1. PdIn2 (space group Fm-3m), (111) surface, 14.7 Å film: PBEsol workfunction 4.2 eV
2. HfZrS2Te2, Sb substituting for Te in a sheet, 12.5% Sb: r2SCAN workfunction 5.4 eV